First-principles data

When the point defect Bi_Sn (site 2 of 2) in ordered Sn0.5Ge0.25Si0.25O2 [Imm2, orthorhombic] (1 in 8) is calculated with HSE (remark: doubtful), the calculated max. energy gap near E_F is 1.926 eV.